[ωB97M-V//ωB97X-D3(BJ)] gaseous GaCl2(hmds), name: (bis(trimethylsilyl)amido)dichlorogallium: positive-ion energy change on relaxing from the neutral's geometry = -0.56 eV
[HSE06-D3(BJ)//r2SCAN+rVV10] amorphous Ta2O5 with 4.7 OH per nm², reaction O-Zr(NEtMe)3* + H2O → O-Zr(NEtMe)2(OH)* + HNEtMe (co-reactant's ligand exchange; following O-H* + Zr(NEtMe)4 → O-Zr(NEtMe)3* + HNEtMe; the grafted Zr is bonded to one O and one OH of the surface), 1.27 nm² cell (remark: not checked against measurements; one patch of a glass that a learned potential made): adsorption energy before reaction (negative if bound) = -0.81 eV, overall reaction energy at the best site found, separated reactants to separated products = -0.65 eV
[LAK on r2SCAN geometries] non-crystalline In-Ga oxide of metal composition In:Ga = 1:1, O atom (bonded to 2 In and 1 Ga at 1.81 to 2.03 Å), defect-free, quenched sample 7 (remark: such values missed their lab check; a learned potential made the glass): ¹⁷O quadrupole coupling constant (C_Q) = 4.44 MHz
[r²SCAN] wurtzite gallium mononitride, Ga-site B complexed with a N self-interstitial, charge +2, Cs symmetry, local vibrational mode: the 9th highest of 11, in a phonon gap: kinetic energy distribution (KED) fraction for the N atom in the defect = 0.26, squared amplitude of the normalised mass-weighted eigenvector on one N atom at a distance of 1.47 Å from the defect B = 0.19, squared amplitude of the normalised mass-weighted eigenvector on one N atom at a distance of 1.46 Å from the defect B = 0.13, fraction of the mode's kinetic energy on an N atom 1.40 Å from the defect N (larger fraction of 2 such atoms) = 0.10, E_kin(atom)/E_kin(mode) for N at 1.40 Å from the defect N (smaller ratio of 2 such atoms) = 0.10, kinetic energy distribution (KED) fraction for the B atom in the defect = 0.08